DFT results

According to PET-OMat-S (machine-learned potential), Ag_Au in L12 AuCu3 (1 out of 8) has a substitution energy of 0.51 eV.